First-principles data

According to r²SCAN, TaAlB (Cmcm) has a volume of 12.4 Å³ per atom.

According to r²SCAN+rVV10 with HSE06 band edges, Fm-3m Ni(110) on Pnma CaH2(001), fit 3 (remark: this method failed a lab check: a barrier's change between two metals on one substrate) has a Schottky barrier height for electrons of 0.933 eV and a Schottky barrier height for holes of 3.20 eV.

According to r²SCAN+rVV10, Fm-3m Cu(100) on P-43m Cu3TaS4(100), fit 2 (remark: this method failed a lab check: work of separation) has a work of separation W_sep of 1.01 J/m2.

According to r²SCAN+rVV10, tetragonal TaMoN(001) grown on monoclinic ScNbO4(010) (remark: this method failed a lab check: work of separation) has a work of separation W_sep of 1.66 J/m2.

According to r²SCAN+rVV10, cubic CdTe(100) grown on tetragonal Ag2BaGeS4(001), coincidence cell 2 has a work of separation W_sep of 0.687 J/m2, a shortest distance across the interface of 2.69 Å and an interface dipole potential of 0.132 eV.

According to derived from HSE06 and from an estimate of the branch point (r²SCAN+rVV10), tsumgallite (gallium oxyhydroxide) has a shifted CNL position E_CNL − EC of -1.155 eV.

At the r²SCAN+rVV10 level, the Zr(0001)–antifluorite-type Li2O(111) interface shows an interface spacing of 2.73 Å.

According to r²SCAN+rVV10 with HSE06 band edges, cubic AlAs(110)/rhombohedral Ba3Nb2O8(01-15) has a VBM of AlAs relative to Ba3Nb2O8 of 3.16 eV and a CBM of AlAs relative to Ba3Nb2O8 of -1.05 eV.

According to r²SCAN+rVV10, orthorhombic Zn2SnO4(001) [spinel (100)] grown on hexagonal YCuO2(11-22) has a work of separation W_sep of 1.59 J/m2, a shortest distance across the interface of 1.97 Å and an interface dipole potential of 1.04 eV.

At the r²SCAN+rVV10 level, Fm-3m HgF2(100) on I-4 Cu2ZnGeTe4(001) shows a work of separation W_sep of 1.03 J/m2, a shortest distance across the interface of 1.81 Å and an interface dipole potential of 1.39 eV.

At the r²SCAN+rVV10 level, tetragonal TaMoN(001) grown on cubic CdSe(100) (remark: this method failed a lab check: work of separation) shows a work of separation W_sep of 0.954 J/m2.

According to HSE06 with r²SCAN's spin-orbit shift, 1L-MgBr2/1L-Mo0.25W0.75Se2 has a computed band gap of Mo0.25W0.75Se2 of 1.74 eV and a computed band gap of MgBr2 of 5.90 eV.

At the r²SCAN+rVV10 level, monoclinic HfZrO4(001) [ferroelectric hafnia (100)] grown on tetragonal ZnGa2S4(100) shows a work of separation W_sep of 1.28 J/m2, a shortest distance across the interface of 1.79 Å and an interface dipole potential of -0.768 eV.

At the r²SCAN with HSE06 band edges level, Pd2Ge in contact with Ge(110) shows a Schottky barrier height for electrons of 0.580 eV and a Schottky barrier height for holes of 0.0728 eV.

At the r²SCAN+rVV10 level, hexagonal NbAu2(10-10) grown on cubic LaAlO3(110) (remark: this method failed a lab check: work of separation) shows a work of separation W_sep of 2.13 J/m2.

At the r²SCAN+rVV10 level, TiO2(101) [P42/mnm] grown on monoclinic MgV2O6(001) shows a work of separation W_sep of 1.10 J/m2, a shortest distance across the interface of 1.76 Å and an interface dipole potential of 1.20 eV.